Calculated properties

Within PET-MAD-S 1.6 (machine-learned potential), LaB5C (P4mm) is found to have an elastic modulus C44 of 86.66 GPa. SrCaF4 (P4/mmm) was studied in PBEsol, where its elastic modulus C44 equals 29.70 GPa. Within SevenNet-l3i5 (machine-learned potential), In2GaAlO6 (R3) is found to have an elastic modulus C44 of 68.18 GPa, a highest Γ-point phonon frequency of the simulation cell of 635.7 1/cm, an enthalpy of mixing ΔH_mix from the R3 end members Ga3AlO6 and In3AlO6 of 14.25 meV per atom, a Poisson's ratio (Voigt–Reuss–Hill average) of 0.293, a polycrystalline longitudinal elastic wave velocity vl of 6.465 km s⁻¹ and a polycrystalline shear wave velocity of 3.497 km s⁻¹. Si3C2Ge (I-4m2) was studied in MACE-MPA-0 (machine-learned potential), where its elastic modulus C44 equals 69.60 GPa.